Computed values

transition-state theory on rev-vdW-DF2//r2SCAN+rVV10 gives the etch step (*O)2SiF2 + H2(g) → (*O)SiHF2 + *OH (H2 breaking the Si-O back bond; once the site has reacted with 1 HF) on amorphous SiO2 with 4.1 OH per nm² (at the Si that starts bonded to F at 1.57, F at 1.58, O at 1.60 and O at 1.61 Å, whose 1.61 Å bond breaks, 1.45 nm² cell) (remark: r2SCAN+rVV10 missed its lab check on barriers; one patch of a glass that a learned potential made; one site of one small amorphous model; the surface is metastable, as it has a lower form) a log10(r/s⁻¹) for barrier crossing per vacant site from the gas at 1 Torr and 25 °C of -34.6, a log10(r/s⁻¹) for barrier crossing per vacant site from the gas at 1 Torr and 250 °C of -18.0 and a log10(r/s⁻¹) for barrier crossing per vacant site from the gas at 1 Torr and 600 °C of -9.2.
transition-state theory on RPBE//r2SCAN+rVV10 predicts that the reaction GeH4(g) → GeH3* + H* (dissociative adsorption) at the two atoms of one dimer (bare Ge and bare Ge) on clean Si0.5Ge0.5(001)-(2×1) strained to Si (−2.0%) (A = 2.36 nm² per surface cell) (remark: r2SCAN+rVV10 missed its lab check on barriers; one random arrangement of the alloy) has a log10(rate/s⁻¹) per free site from the gas at 1 Torr, 400 °C of -3.3, a log10(rate/s⁻¹) per free site from the gas at 1 Torr, 600 °C of -1.8, a log10(rate/s⁻¹) per free site from the gas at 1 Torr, 800 °C of -0.8 and a log10(rate/s⁻¹) per free site from the gas at 1 Torr, 1000 °C of 0.0.
transition-state theory on HSE06-D3(BJ)//r2SCAN+rVV10 gives the reaction Si-H* + SiHCl3 → Si-Cl* + SiH2Cl2 (ligand's swap with surface hydrogen) on Si(100)-2×1 slab with the dangling bond of every dimer atom saturated by one H (in-plane supercell area of 1.18 nm²) (remark: not checked against measurements) a log10(r/s⁻¹) per free site from the gas at 1 Torr and 100 °C of -14.5, a log10(r/s⁻¹) per free site from the gas at 1 Torr and 200 °C of -11.1, a log10(r/s⁻¹) per free site from the gas at 1 Torr and 300 °C of -8.9, a log10(r/s⁻¹) per free site from the gas at 1 Torr and 400 °C of -7.3, a log10 of the first-order rate constant in s⁻¹ for barrier crossing from the adsorbed state at 100 °C of -8.7 and a log10 of the first-order rate constant in s⁻¹ for barrier crossing from the adsorbed state at 200 °C of -4.2.
transition-state theory on HSE06-D3(BJ)//r2SCAN+rVV10 with a CCSD(T) cluster correction gives the etch step (*N)2(*NH)Si(OCH3) + H2O(g) → (*N)2Si(OCH3)(OH)···*NH2 (H2O adding across the Si-N back bond (to *NH)) on β-Si3N4(0001) with 6.0 × 10¹⁴ NH2/cm² and 6.0 × 10¹⁴ NH/cm² (simulation cell of 1.50 nm²) (remark: r2SCAN+rVV10 missed its lab check on barriers) a log10(r/s⁻¹) for barrier crossing per vacant site from the gas at 1 Torr and 25 °C of -26.1, a log10(r/s⁻¹) for barrier crossing per vacant site from the gas at 1 Torr and 250 °C of -14.3, a log10(r/s⁻¹) for barrier crossing per vacant site from the gas at 1 Torr and 600 °C of -7.9, a base-10 logarithm of the first-order rate constant in s⁻¹ for reaction of the adsorbed reactant at 25 °C of -22.7, a base-10 logarithm of the first-order rate constant in s⁻¹ for reaction of the adsorbed reactant at 250 °C of -8.1 and a base-10 logarithm of the first-order rate constant in s⁻¹ for reaction of the adsorbed reactant at 600 °C of -0.3.
transition-state theory on HSE06-D3(BJ)//r2SCAN+rVV10 gives the reaction SiH3Cl(g) → SiH3* + Cl* (dissociative adsorption) at the two atoms of one dimer (bare Ge and bare Ge) on otherwise H-covered Ge(001) with a (2×1) reconstruction (A = 2.56 nm² per surface cell) (remark: r2SCAN+rVV10 missed its lab check on barriers) a log10(rate/s⁻¹) per free site from the gas at 1 Torr, 300 °C of 2.2, a log10(rate/s⁻¹) per free site from the gas at 1 Torr, 400 °C of 2.2, a log10(rate/s⁻¹) per free site from the gas at 1 Torr, 500 °C of 2.2, a log₁₀ of the first-order rate constant for reaction from the adsorbed state, in s⁻¹, at 300 °C of 8.6, a log₁₀ of the first-order rate constant for reaction from the adsorbed state, in s⁻¹, at 400 °C of 9.0 and a log₁₀ of the first-order rate constant for reaction from the adsorbed state, in s⁻¹, at 500 °C of 9.4.
transition-state theory on HSE06-D3(BJ)//r2SCAN+rVV10 gives the reaction Al(CH3)3(g) + H* → Al(CH3)2* + CH4(g) (exchange with a surface group; the two bonds swap partners) at a surface Si atom on H-covered (0001) surface of 4H-SiC (A = 0.98 nm² per surface cell) (remark: not checked against measurements) a log10(rate/s⁻¹) per free site from the gas at 1 Torr, 1100 °C of -4.3, a log10(rate/s⁻¹) per free site from the gas at 1 Torr, 1350 °C of -3.6, a log10(rate/s⁻¹) per free site from the gas at 1 Torr, 1600 °C of -3.0, a log₁₀ of the first-order rate constant for reaction from the adsorbed state, in s⁻¹, at 1100 °C of 5.2, a log₁₀ of the first-order rate constant for reaction from the adsorbed state, in s⁻¹, at 1350 °C of 6.0 and a log₁₀ of the first-order rate constant for reaction from the adsorbed state, in s⁻¹, at 1600 °C of 6.7.